Computed values

SOGGA predicts that a neutral vacancy on the Ca sublattice (12-fold site) in RuLa$_2$Ca$_2$ [P4/mmm] (30-atom cell) has a density of states within about 0.4 eV of the Fermi level of 1.006 states/eV per atom.
DFT-LDA predicts that a neutral Zn-on-Cu antisite (site 2 of 3) in Ca2Cu4ZnSi3 [P-4m2] (30-atom cell) has a density of states within about 0.4 eV of the Fermi level of 0.384 states/eV per atom.
r²SCAN predicts that Pd$_9$VTi$_2$ [P4/mmm] has a density of states within about 0.4 eV of the Fermi level of 0.426 states/eV per atom, a spin polarisation near the Fermi level of 42.58 % and a largest spin moment on one atom of 1.910 μB.
DFT-LDA predicts that a substitutional Co impurity at the Ni site in half-Heusler NiTiSb (1 in 8) has a density of states within about 0.4 eV of the Fermi level of 1.282 states/eV per atom.